Simulation summary

monoclinic SnSi2S6 in C2 was studied in GGA-PBEsol, where its average nearest-neighbor distance for sulfur atoms equals 2.139 Å.